{"compound": "BaAl2Si2", "space_group": "I4/mmm", "method": "DFT (PBEsol)", "mean density of states in a window of roughly ±0.2 eV centred on EF [states/eV per atom]": 0.246}
{"compound": "rock-salt magnesium selenide", "system": "substitutional Mn impurity at the Mg site (MnMg), 1 in 27", "method": "DFT (PBEsol)", "ΔE_sub [eV]": 2.1}